Rh4Pt4Sb (space group I4/mmm) by r²SCAN -> occupation n_5p per Sb atom 3.1, barycentre of the filled part of the Sb 5p band referenced to the Fermi energy -5.64 eV
AgZn2In2 (space group P4/mbm) by r²SCAN -> occupation n_4d per Ag atom 9.8, barycentre of the filled part of the Ag 4d band referenced to the Fermi energy -5.08 eV, occupation n_3d per Zn atom 10, barycentre of the filled part of the Zn 3d band referenced to the Fermi energy -7.77 eV, occupation n_5s per In atom 1.5, barycentre of the filled part of the In 5s band referenced to the Fermi energy -5.01 eV
La2Ag3Al5 (space group P-4m2) by r²SCAN -> unscreened free-carrier plasma energy ħω_p 3.71 eV, lowest unscreened intraband plasma energy over electric-field directions 2.98 eV, lowest plasmon energy 12.15 eV, −ε_1/ε_2 at 633 nm 0.24, α_s (opaque sample) 36 %, T_vis of a 10 nm film 19 %
CoSnGe (space group F-43m) by r²SCAN -> formation enthalpy 0.1 eV atom⁻¹
Na2SnBr6 (space group P-31m) by HSE06 -> calculated E_gap 3.0 eV
Li3YbSb2 (space group P-3m1), Sb-121 Moessbauer spectrometry by r²SCAN -> Sb isomer shift δ (vs. InSb) 1.34 mm/s, Sb Mössbauer quadrupole coupling constant e²qQ -2.75 mm/s, V_zz at the Sb nucleus 6.27 ×10²¹ V/m², EFG asymmetry parameter η at the Sb site 0.01
BaCu2InS4 (space group I-42m) by r²SCAN -> magnetic moment on the copper atom 0.14 μB, magnetic moment on the sulfur atom 0.04 μB
Sr2Mg16Zn (space group R3m) by r²SCAN -> K_0 35 GPa
Fr2NaMo3F12 (space group R-3m) by r²SCAN+U -> depth of the other spin channel's band edge below the valence band maximum 3.05 eV, opposite-spin conduction band edge above the CBM 0.08 eV
K2Tl2CdF6 (space group C2/m) by r²SCAN -> occupation n_4d per Cd atom 9.9, occupied Cd 4d band centre relative to the VBM -5.77 eV, occupation n_2p per F atom 5.7, occupied F 2p band centre relative to the VBM -2.27 eV
Ru4AgGa5 (space group P4/mmm) by r²SCAN -> volume-normalised absorption cross-section of a small spherical particle in water over 400–700 nm 17 μm²/μm³, volume-normalised absorption cross-section of a small spherical particle in water over 700–1350 nm 8.8 μm²/μm³
(O2)Bi2F6 (space group Cmce) by r²SCAN+rVV10 -> electron effective mass parallel to the layers 5.6 m0, density of states effective mass for electrons 12 m0, N_C (300 K) 1e+21 cm⁻³, energy of the next same-spin conduction band above the lowest conduction band 0.27 eV, m_h* 1.8 m0, in-plane hole mass 1.3 m0